Crystal, Symmetry, Theory, Electronic DOS in a window of about ±0.2 eV centered on the Fermi energy [states/eV per atom]
Zr4BTe4, C2/m, HSE06, 0.245